Simulation summary

* CeFe2P2 (space group I4/mmm): HSE06 hybrid DFT (remark: doubtful: it includes the strain energy of another functional's geometry) ΔEf -0.61 eV atom⁻¹
* MnCo5 (space group P4/mmm), (110)-oriented surface, film thickness 5.2 Å: r2SCAN meta-GGA density of states within about 0.2 eV of the Fermi energy 0.576 states/eV per atom, spin polarization near EF -63.05 %, largest local magnetic moment (spin contribution) 4.086 μB
* WP2 (space group C2/m), neutral W interstitial, 36-atom cell, P-rich: PET-OMAD-S (machine-learned potential) formation enthalpy 5.26 eV
* cubic BaNbO3, Si(Nb), 1 of 7 replaced: r2SCAN meta-GGA substitutional energy 1.91 eV
* Ga5AlN5As (space group Cm), C(N) (site 3 of 5), 1 of 15 replaced: HSEsol density of states within about 0.4 eV of the Fermi energy 0.019 states/eV per atom
* Ta2Pt2Se5Te3 (space group P3m1): rVV10 density of states within about 0.4 eV of the Fermi energy 0.466 states/eV per atom
* HfTiAuCu (space group P4mm), (110)-oriented surface, film thickness 6.9 Å: DFT (PBEsol) density of states within about 0.2 eV of the Fermi energy 0.853 states/eV per atom
* Sr2Pt2Sn (space group C2/c), (010)-oriented surface, film thickness 8.9 Å: DFT (PBEsol) density of states within about 0.2 eV of the Fermi energy 0.511 states/eV per atom
* IrNiCu2Ag3 (space group Cm): HISS calculated energy gap 0.00 eV
* LiGaAs2O7 (space group C2), V(O)^{×} (site 1 of 4), 33-atom supercell, elemental reference states: HSE06 hybrid DFT (remark: doubtful: it includes the strain energy of another functional's geometry) formation enthalpy 2.78 eV
* KLiRhF6 (space group P312), (11-20) surface, 7.8 Å film: r²SCAN+D3(BJ) ionization potential 7.18 eV
* YSc2InN (space group P4/mmm), Y(Sc)^{×}, 30 atoms per supercell: r2SCAN meta-GGA density of states within about 0.4 eV of the Fermi energy 0.462 states/eV per atom
* MgLa3In12 (space group P4/mmm), Hf(La) (site 1 of 2), 1 of 6 replaced: HSE06 hybrid DFT (remark: doubtful) substitutional energy 2.16 eV
* In3AsSb2 (space group P1), V(In)^{×} (next to 1 As, 2 In and 3 Sb), 36 atoms per supercell: DFT (PBEsol) mean radial displacement of the defect's first coordination shell (positive outward) -0.283 Å, maximum host-atom displacement Δr_max 0.724 Å
* Hf7TiSn4 (space group C2/m): PET-OMAD-S (machine-learned potential) compression modulus 116 GPa
* HgMoNiIr (space group I4/mmm): DFT (PBEsol) longitudinal sound velocity vl (polycrystalline) 4.522 km s⁻¹, transverse sound velocity vt of the polycrystalline aggregate 2.258 km s⁻¹, θD from elastic constants 307.0 K
* Li4Tl2Al2SeS7 (space group P1): r2SCAN meta-GGA (remark: doubtful: it includes the strain energy of another functional's geometry) Li2TlAlSe4–Li2TlAlS4 mixing energy (I-4 endmembers as reference) 1.874 meV per atom
* Cs2NaCoF6 (space group R-3m), Mg(Na), 1 of 4 replaced: DFT (PBEsol) calculated E_gap (HOMO-LUMO) 0.000 eV
* FePd2Ni6 (space group C2/m): MACE-MPA-0 (machine-learned potential) lowest Γ-point phonon frequency excluding acoustic modes (imaginary reported as negative) 129.8 1/cm
* Y2Ag2Ga3 (space group C2/m): SG4 cell volume per atom 19.6 Å3/atom
* Ta2Pd4Au3 (space group C2/m), (001) surface, 16.3 Å film: r2SCAN meta-GGA density of states within about 0.2 eV of the Fermi energy 0.440 states/eV per atom
* Mn2Fe3Al3 (space group Immm): DFT (PBEsol) θD from elastic constants 672.6 K
* Ti5Te (space group Cmmm), (100)-oriented surface, film thickness 8.1 Å: HSE03 calculated energy gap 0.00 eV
* SrNi4In2 (space group I4/mcm), (101) surface, 5.5 Å film: DFT (PBEsol) density of states within about 0.2 eV of the Fermi energy 0.911 states/eV per atom